Simulation summary

With MS0, we obtain for ordered In1.5Al0.5O3 (Cmc21, orthorhombic) a mean electron mass of 0.22 electron masses. With PBEsol, we obtain for PdNi (Cmcm, orthorhombic) (spin-restricted) a volume of 12.6 Å³ per atom.